Calculated properties

## AlN(0001) with 75% of the surface Al atoms terminated by OH and 25% by H2O, after adsorption of 2.0 HF/nm², periodic surface cell, 1.00 nm² in area
HSE06//r2SCAN+rVV10 results
remark: a rebuilt layer, which a real surface needn't reach; the polar slab has an unscreened field; the starting surface has a lower form
shift of the vacuum level from the unmodified surface (against the potential deep in the slab): 0.91 eV

## GaN(10-10) whose top Ga and N atoms carry one OH and one H respectively, after Cl has displaced 1.0 OH per nm², periodic surface cell, 0.99 nm² in area
RPBE//r2SCAN+rVV10 results
shift of the vacuum level from the unmodified surface (against the potential deep in the slab): 0.26 eV

## initially bare InP(110), after adsorbing 2.7 I per nm², 1.47 nm² cell
HSE06//r2SCAN+rVV10 results
remark: a rebuilt layer, which a real surface needn't reach; r2SCAN+rVV10 missed its lab check on level shifts
shift of the vacuum level from the unmodified surface (against the potential deep in the slab): 0.76 eV

## initially bare α-MoO3(010), after replacing 5.4 O per nm² by S, 1.29 nm² cell
HSE06//r2SCAN+rVV10 results
remark: the slab may be too thin
shift of the vacuum level from the unmodified surface (against the potential deep in the slab): -0.97 eV

## HF-adsorbed β-Si3N4(0001) (rearranged, initially clean, 9.3 molecules/nm²), periodic surface cell, 1.50 nm² in area
rev-vdW-DF2//r2SCAN+rVV10 results
remark: a rebuilt layer, which a real surface needn't reach
shift of the vacuum level from the unmodified surface (against the potential deep in the slab): -0.94 eV

## H adsorbed on clean GaAs(110), coverage 11.8 nm⁻², periodic surface cell, 1.35 nm² in area
RPBE//r2SCAN+rVV10 results
remark: a rebuilt layer, which a real surface needn't reach; r2SCAN+rVV10 missed its lab check on level shifts
shift of the vacuum level from the unmodified surface (against the potential deep in the slab): 0.28 eV

## fluorinated anatase TiO2 (001) surface bearing 4.7 terminal F/nm², after 2.3 O/nm² were each substituted by 2 F, periodic surface cell, 1.28 nm² in area
rev-vdW-DF2//r2SCAN+rVV10 results
remark: a rebuilt layer, which a real surface needn't reach
shift of the vacuum level from the unmodified surface (against the potential deep in the slab): 0.10 eV

## initially bare Si(111), with adatoms and rest atoms (2×2), after adsorbing 2.0 HCl per nm², 1.53 nm² cell
r2SCAN+rVV10 results
remark: a rebuilt layer, which a real surface needn't reach; this method missed its lab check on level shifts
shift of the vacuum level from the unmodified surface (against the potential deep in the slab): 0.20 eV

## tetragonal SrTiO3(001) with SrO termination, initially bare, after uptake of 2.5 HCl/nm², periodic surface cell, 1.21 nm² in area
rev-vdW-DF2//r2SCAN+rVV10 results
shift of the vacuum level from the unmodified surface (against the potential deep in the slab): 2.71 eV

## initially clean α-Al2O3(1-102) surface with 8.2 O atoms per nm² each replaced by 2 F, periodic surface cell, 1.22 nm² in area
RPBE//r2SCAN+rVV10 results
remark: a rebuilt layer, which a real surface needn't reach
shift of the vacuum level from the unmodified surface (against the potential deep in the slab): 2.16 eV

## rearranged, fluorinated (-111) surface of monoclinic HfO2 with fluorine on it, after adsorbing 0.8 molecules of HF per square nanometer, periodic surface cell, 1.31 nm² in area
HSE06//r2SCAN+rVV10 results
remark: a rebuilt layer, which a real surface needn't reach
shift of the vacuum level from the unmodified surface (against the potential deep in the slab): -0.40 eV

## rearranged hydroxyl-terminated (OH) hexagonal La2O3(0001) slab in which Br atoms replace 5.0 OH groups per nm², periodic surface cell, 1.20 nm² in area
r2SCAN+rVV10 results
remark: a rebuilt layer, which a real surface needn't reach
shift of the vacuum level from the unmodified surface (against the potential deep in the slab): 2.44 eV

## HCl-treated bixbyite Y2O3(111) (bare before treatment, 3.1 HCl/nm² adsorbed), periodic surface cell, 1.94 nm² in area
rev-vdW-DF2//r2SCAN+rVV10 results
remark: a rebuilt layer, which a real surface needn't reach
shift of the vacuum level from the unmodified surface (against the potential deep in the slab): 0.18 eV